Calculated properties

formula, space group, theory, result
ScCu2Zn, P63/mmc, DFT-r2SCAN, number of 3d electrons per scandium atom in filled states 2.0; centre of gravity of the occupied Sc 3d states with respect to the Fermi energy -2.06 eV; number of 3d electrons per copper atom in filled states 9.7; centre of gravity of the occupied Cu 3d states with respect to the Fermi energy -3.35 eV; number of 3d electrons per zinc atom in filled states 10; centre of gravity of the occupied Zn 3d states with respect to the Fermi energy -7.32 eV
Y₃MgPd₂CuAl₂, Amm2, DFT-r2SCAN, number of 3p electrons per aluminum atom in filled states 2.5; centre of gravity of the occupied Al 3p states with respect to the Fermi energy -2.48 eV
MgNi₃Ga₂, P6/mmm, DFT-r2SCAN, number of 3d electrons per nickel atom in filled states 8.9; centre of gravity of the occupied Ni 3d states with respect to the Fermi energy -1.98 eV; number of 4s electrons per gallium atom in filled states 1.3; centre of gravity of the occupied Ga 4s states with respect to the Fermi energy -6.73 eV; number of 4p electrons per gallium atom in filled states 2.5; centre of gravity of the occupied Ga 4p states with respect to the Fermi energy -3.54 eV
MnFeGe, Pnma, DFT-r2SCAN, number of 4p electrons per germanium atom in filled states 3.2; centre of gravity of the occupied Ge 4p states with respect to the Fermi energy -4.35 eV
La₅Si₃, I4/mcm, DFT-r2SCAN, number of 5d electrons per lanthanum atom in filled states 2.2; centre of gravity of the occupied La 5d states with respect to the Fermi energy -1.77 eV; number of 4f electrons per lanthanum atom in filled states 0.1; centre of gravity of the occupied La 4f states with respect to the Fermi energy -1.27 eV; number of 3p electrons per silicon atom in filled states 2.9; centre of gravity of the occupied Si 3p states with respect to the Fermi energy -1.86 eV
Zr₃PtC, Imma, DFT-r2SCAN, number of 4d electrons per zirconium atom in filled states 2.9; centre of gravity of the occupied Zr 4d states with respect to the Fermi energy -2.50 eV; number of 5d electrons per platinum atom in filled states 8.8; centre of gravity of the occupied Pt 5d states with respect to the Fermi energy -3.92 eV; number of 2p electrons per carbon atom in filled states 3.4; centre of gravity of the occupied C 2p states with respect to the Fermi energy -3.21 eV
CsZnRhF6, Imma, DFT-r2SCAN, number of 2p electrons per fluorine atom in filled states 5.7; normalized first moment of the occupied F 2p projected density of states about the VBM -4.28 eV
Zr₅Al₃N, P6₃/mcm, DFT-r2SCAN, number of 4d electrons per zirconium atom in filled states 2.9; centre of gravity of the occupied Zr 4d states with respect to the Fermi energy -1.82 eV; number of 3p electrons per aluminum atom in filled states 2.3; centre of gravity of the occupied Al 3p states with respect to the Fermi energy -1.86 eV; number of 2p electrons per nitrogen atom in filled states 4.1; centre of gravity of the occupied N 2p states with respect to the Fermi energy -4.45 eV
YPt₂Sn, P2₁/m, DFT-r2SCAN, number of 5p electrons per tin atom in filled states 2.7; centre of gravity of the occupied Sn 5p states with respect to the Fermi energy -3.74 eV
SrAc₂PtO₆, P2₁/c, DFT-r2SCAN, number of 5d electrons per platinum atom in filled states 7.6; normalized first moment of the occupied Pt 5d projected density of states about the VBM -3.35 eV; number of 6d electrons per actinium atom in filled states 1.1; normalized first moment of the occupied Ac 6d projected density of states about the VBM -2.98 eV; number of 5f electrons per actinium atom in filled states 0.4; normalized first moment of the occupied Ac 5f projected density of states about the VBM -2.58 eV
YBi2InO6, P21/c, DFT-r2SCAN, number of 4d electrons per yttrium atom in filled states 1.2; normalized first moment of the occupied Y 4d projected density of states about the VBM -3.13 eV; number of 6s electrons per bismuth atom in filled states 1.7; normalized first moment of the occupied Bi 6s projected density of states about the VBM -8.08 eV; number of 6p electrons per bismuth atom in filled states 1.3; normalized first moment of the occupied Bi 6p projected density of states about the VBM -3.49 eV
Ag4ZnGa7, P-3m1, DFT-r2SCAN, number of 4p electrons per gallium atom in filled states 2.2; centre of gravity of the occupied Ga 4p states with respect to the Fermi energy -4.04 eV
Cu3Pt3Te8, R-3m, r2SCAN+rVV10, number of 3d electrons per copper atom in filled states 9.7; centre of gravity of the occupied Cu 3d states with respect to the Fermi energy -3.04 eV; number of 5d electrons per platinum atom in filled states 8.8; centre of gravity of the occupied Pt 5d states with respect to the Fermi energy -4.31 eV; number of 5s electrons per tellurium atom in filled states 1.8; centre of gravity of the occupied Te 5s states with respect to the Fermi energy -11.98 eV
CaSc2Ag3, P4/mmm, DFT-r2SCAN, number of 3d electrons per scandium atom in filled states 1.9; centre of gravity of the occupied Sc 3d states with respect to the Fermi energy -1.72 eV; number of 4d electrons per silver atom in filled states 9.8; centre of gravity of the occupied Ag 4d states with respect to the Fermi energy -5.26 eV
ScCuGa, P6̄m2, DFT-r2SCAN, number of 4p electrons per gallium atom in filled states 2.8; centre of gravity of the occupied Ga 4p states with respect to the Fermi energy -2.56 eV
BiMnRhO₆, P4₂nm, r2SCAN+U, number of 4d electrons per rhodium atom in filled states 7.0; centre of gravity of the occupied Rh 4d states with respect to the Fermi energy -3.06 eV; number of 2p electrons per oxygen atom in filled states 4.9; centre of gravity of the occupied O 2p states with respect to the Fermi energy -3.97 eV
LaPdPtGa, P3̄m1, DFT-r2SCAN, number of 5d electrons per platinum atom in filled states 8.9; centre of gravity of the occupied Pt 5d states with respect to the Fermi energy -3.49 eV; number of 4s electrons per gallium atom in filled states 1.2; centre of gravity of the occupied Ga 4s states with respect to the Fermi energy -6.97 eV; number of 4p electrons per gallium atom in filled states 2.1; centre of gravity of the occupied Ga 4p states with respect to the Fermi energy -3.18 eV
Ca₂Au₃Zn, Cm, DFT-r2SCAN, number of 5d electrons per gold atom in filled states 9.8; centre of gravity of the occupied Au 5d states with respect to the Fermi energy -4.75 eV; number of 3d electrons per zinc atom in filled states 10; centre of gravity of the occupied Zn 3d states with respect to the Fermi energy -7.61 eV
K₂CeYTe₄, P2/m, r2SCAN+rVV10, number of 5s electrons per tellurium atom in filled states 1.7; normalized first moment of the occupied Te 5s projected density of states about the VBM -10.60 eV; number of 5p electrons per tellurium atom in filled states 4.8; normalized first moment of the occupied Te 5p projected density of states about the VBM -2.19 eV
YbAl₃AmO₇, Cmm2, DFT-r2SCAN, number of 5d electrons per ytterbium atom in filled states 0.9; centre of gravity of the occupied Yb 5d states with respect to the Fermi energy -5.61 eV; number of 4f electrons per ytterbium atom in filled states 13.4; centre of gravity of the occupied Yb 4f states with respect to the Fermi energy -0.99 eV; number of 3p electrons per aluminum atom in filled states 0.7; centre of gravity of the occupied Al 3p states with respect to the Fermi energy -6.43 eV
BaCa₂Pt₇B₂, R3̄m, DFT-r2SCAN, number of 5p electrons per barium atom in filled states 5.9; centre of gravity of the occupied Ba 5p states with respect to the Fermi energy -13.26 eV; number of 5d electrons per platinum atom in filled states 9.0; centre of gravity of the occupied Pt 5d states with respect to the Fermi energy -3.57 eV; number of 2p electrons per boron atom in filled states 2.6; centre of gravity of the occupied B 2p states with respect to the Fermi energy -5.13 eV
Ca₃LaCo₈P₈, P4/mmm, DFT-r2SCAN, number of 5d electrons per lanthanum atom in filled states 2.2; centre of gravity of the occupied La 5d states with respect to the Fermi energy -3.04 eV; number of 4f electrons per lanthanum atom in filled states 0.2; centre of gravity of the occupied La 4f states with respect to the Fermi energy -1.89 eV; number of 3d electrons per cobalt atom in filled states 8.0; centre of gravity of the occupied Co 3d states with respect to the Fermi energy -2.25 eV
YScNi₂Zn, Imm2, DFT-r2SCAN, number of 3d electrons per zinc atom in filled states 9.9; centre of gravity of the occupied Zn 3d states with respect to the Fermi energy -7.31 eV
RbAlW2O8, P-3m1, DFT-r2SCAN, number of 2p electrons per oxygen atom in filled states 4.9; normalized first moment of the occupied O 2p projected density of states about the VBM -2.07 eV